Simulation summary

compound  symmetry  case  theory  remark  result
FrCsKNbO4  I-4  -  PBEsol  -  maximum phonon frequency at Γ (simulation cell) 796.4 1/cm
Ba2AgPd3Zn4  C222  -  SevenNet-0 (machine-learned potential)  -  maximum phonon frequency at Γ (simulation cell) 172.0 1/cm
HfS3  -  isolated sheet  PBEsol  -  maximum phonon frequency at Γ (simulation cell) 501.8 1/cm
CaPb2SnTe3S  Pm  -  MACE-MPA-0 (machine-learned potential)  -  maximum phonon frequency at Γ (simulation cell) 172.2 1/cm; energy relative to the composition-weighted average of CaPb2SnTe4 and CaPb2SnS4 in their P2/m forms 25.22 meV/atom
BaPbFeNbO6  F-43m  -  CHGNet 0.3.0 (machine-learned potential)  -  maximum phonon frequency at Γ (simulation cell) 826.0 1/cm; energy relative to the composition-weighted average of Ba2FeNbO6 and Pb2FeNbO6 in their Fm-3m forms -2.442 meV/atom
Li4LaSb3O8  I4mm  -  SevenNet-0 (machine-learned potential)  -  maximum phonon frequency at Γ (simulation cell) 727.7 1/cm
ordered Hf0.5Zr0.5Ir2  F-43m  -  PBEsol  -  maximum phonon frequency at Γ (simulation cell) 262.3 1/cm; Hill-averaged Poisson ratio 0.282; v_L (polycrystal) 5.136 km s⁻¹; S-wave velocity of the polycrystalline material 2.828 km s⁻¹; θ_D from elastic constants 369.1 K
LaCdIn2Al4  P4/mmm  -  PET-OMAD-S (machine-learned potential)  -  maximum phonon frequency at Γ (simulation cell) 283.9 1/cm
Au6AgBi5In4  Fmmm  -  PET-OMat-S (machine-learned potential)  -  maximum phonon frequency at Γ (simulation cell) 115.7 1/cm
ordered Hf0.25Zr0.75Cl2  Cm  -  rVV10  -  maximum phonon frequency at Γ (simulation cell) 323.9 1/cm; energy relative to the composition-weighted average of ZrCl2 and HfCl2 in their Fmm2 forms -0.071 meV/atom
SnGe3SSe3  Pm  -  SevenNet-l3i5 (machine-learned potential)  -  maximum phonon frequency at Γ (simulation cell) 202.4 1/cm
Sr4Li4CuAg3O8  Pm  -  SevenNet-0 (machine-learned potential)  -  maximum phonon frequency at Γ (simulation cell) 692.3 1/cm
ordered CdTe0.75Se0.25  P-43m  -  SevenNet-0 (machine-learned potential)  -  maximum phonon frequency at Γ (simulation cell) 149.4 1/cm; energy relative to the composition-weighted average of CdSe and CdTe in their F-43m forms 5.541 meV/atom
Li4La3SbO8  I4mm  -  SevenNet-0 (machine-learned potential)  -  maximum phonon frequency at Γ (simulation cell) 656.2 1/cm
SrNiS3  P63/mmc  -  PET-MAD-S 1.6 (machine-learned potential)  -  maximum phonon frequency at Γ (simulation cell) 376.3 1/cm
Mg3Zn3SeO5  R32  -  MACE-MPA-0+D3(BJ) (machine-learned potential)  -  maximum phonon frequency at Γ (simulation cell) 543.0 1/cm
BeNa2SiSe4  I-4  -  PET-OMat-S (machine-learned potential)  -  maximum phonon frequency at Γ (simulation cell) 476.5 1/cm
ordered SrAl0.75In0.25  Pm  -  PBEsol  -  maximum phonon frequency at Γ (simulation cell) 367.1 1/cm
Cs3RbC4O4  Amm2  -  MACE-MPA-0 (machine-learned potential)  -  maximum phonon frequency at Γ (simulation cell) 1958 1/cm
La4SnPb3O4  I4mm  -  PBEsol  -  maximum phonon frequency at Γ (simulation cell) 497.5 1/cm; energy relative to the composition-weighted average of LaSnO and LaPbO in their P4/nmm forms 1.567 meV/atom
Na5LiO6  R32  -  MACE-MPA-0+D3(BJ) (machine-learned potential)  -  maximum phonon frequency at Γ (simulation cell) 757.4 1/cm
AgBSe2  I-42d  -  PBEsol  -  maximum phonon frequency at Γ (simulation cell) 579.8 1/cm
Ti6Cu4InPb5  Amm2  -  PET-OMat-S (machine-learned potential)  -  maximum phonon frequency at Γ (simulation cell) 211.1 1/cm
Cs3Ag2Cl3I2  I4/mmm  -  PET-OMat-S (machine-learned potential)  -  maximum phonon frequency at Γ (simulation cell) 216.2 1/cm
Ru6Co6CuNi3  Fmm2  -  r²SCAN  doubtful  maximum phonon frequency at Γ (simulation cell) 280.5 1/cm; energy relative to the composition-weighted average of Ru3Co3Cu2 and Ru3Co3Ni2 in their Pmm2 forms -0.248 meV/atom
Tl2MnBr4Cl2  I4/mmm  -  PET-OMat-S (machine-learned potential)  -  maximum phonon frequency at Γ (simulation cell) 339.5 1/cm
Ba2Ca2Ag4Te3SF4  I4mm  -  SevenNet-l3i5 (machine-learned potential)  -  maximum phonon frequency at Γ (simulation cell) 287.7 1/cm; energy relative to the composition-weighted average of BaCaAg2Te2F2 and BaCaAg2S2F2 in their P4mm forms 12.26 meV/atom
Pd12TeSeS2  Imm2  -  MACE-MPA-0 (machine-learned potential)  doubtful: it relaxed to a cell whose proportions differ from the given one's by over 8%  maximum phonon frequency at Γ (simulation cell) 299.9 1/cm
KLa2MnO5  Immm  -  SevenNet-0 (machine-learned potential)  -  maximum phonon frequency at Γ (simulation cell) 491.7 1/cm
ordered CdTe0.5Se0.5  P-4m2  -  SevenNet-0 (machine-learned potential)  -  maximum phonon frequency at Γ (simulation cell) 155.5 1/cm; energy relative to the composition-weighted average of CdSe and CdTe in their F-43m forms 8.448 meV/atom
GdGaO3  C2/m  -  SevenNet-0 (machine-learned potential)  -  maximum phonon frequency at Γ (simulation cell) 657.2 1/cm
CmCdO2  P4/mmm  -  PBEsol  -  maximum phonon frequency at Γ (simulation cell) 264.0 1/cm; maximum site-projected spin moment 6.228 μ_B